Simulation summary

DFT (PBEsol) run on SrBi3, (111) thin film, approximately 12 Å thick, with P on the outermost Bi sites (remark: doubtful) finished: mean density of states in a window of roughly ±0.2 eV centred on EF = 0.532 states/eV per atom
DFT-LDA run on B1 titanium(IV) carbide (001) surface, film 13.0 angstroms in thickness finished: mean density of states in a window of roughly ±0.2 eV centred on EF = 0.133 states/eV per atom
vdW-DF2 run on TiWSi4 [F222, orthorhombic] finished: mean density of states in a window of roughly ±0.2 eV centred on EF = 0.328 states/eV per atom
DFT (PBEsol) run on TiNbP2 (100) surface [Imm2, orthorhombic], film 8.3 angstroms in thickness finished: mean density of states in a window of roughly ±0.2 eV centred on EF = 0.928 states/eV per atom
vdW-DF-cx run on TiTa2N3 (001) surface [I4/mmm, tetragonal], film 19.5 angstroms in thickness finished: mean density of states in a window of roughly ±0.2 eV centred on EF = 0.421 states/eV per atom
DFT (PBE) run on WMoC2 (100) surface [Imm2, orthorhombic], film 7.3 angstroms in thickness finished: mean density of states in a window of roughly ±0.2 eV centred on EF = 0.403 states/eV per atom
DFT-LDA run on Mn2SbPSe6 [R3, rhombohedral], 2D sheet, layer count 2 finished: mean density of states in a window of roughly ±0.2 eV centred on EF = 0.506 states/eV per atom, spin polarisation of the electronic states near the Fermi level = 46.68 %, largest on-site spin moment = 3.745 μ_B
PW91 run on NiCo2Ge2 [P3m1] finished: mean density of states in a window of roughly ±0.2 eV centred on EF = 0.833 states/eV per atom
DFT (r2SCAN) run on VTaC2 (110) surface [P4/mmm, tetragonal], film 6.5 angstroms in thickness finished: mean density of states in a window of roughly ±0.2 eV centred on EF = 0.628 states/eV per atom
DFT (PBEsol) run on B32 sodium thallide (001) surface, film 13.4 angstroms in thickness (remark: doubtful) finished: mean density of states in a window of roughly ±0.2 eV centred on EF = 0.571 states/eV per atom
DFT (r2SCAN) run on HfTiCSi (010) surface [Pmc21, orthorhombic], film 14.4 angstroms in thickness finished: mean density of states in a window of roughly ±0.2 eV centred on EF = 0.397 states/eV per atom
DFT-LDA run on 1T-CrTe2 [P-3m1], sheet, 2 layers finished: mean density of states in a window of roughly ±0.2 eV centred on EF = 0.665 states/eV per atom, spin polarisation of the electronic states near the Fermi level = 54.07 %, largest on-site spin moment = 2.458 μ_B
DFT (PBEsol) run on B1 hafnium(III) nitride (110) surface, film 7.9 angstroms in thickness finished: mean density of states in a window of roughly ±0.2 eV centred on EF = 0.578 states/eV per atom
LDA (VWN) run on Au3Mg2 [P-3m1, trigonal] finished: mean density of states in a window of roughly ±0.2 eV centred on EF = 0.342 states/eV per atom
revPBE run on rutile vanadium(IV) oxide (100) surface [P42/mnm, tetragonal], film 11.3 angstroms in thickness finished: mean density of states in a window of roughly ±0.2 eV centred on EF = 0.440 states/eV per atom, spin polarisation of the electronic states near the Fermi level = 96.02 %, largest on-site spin moment = 0.935 μ_B
DFT (PBEsol) run on PdAs2 (palladium diarsenide), (001) thin film, film thickness ~9 Å finished: mean density of states in a window of roughly ±0.2 eV centred on EF = 0.452 states/eV per atom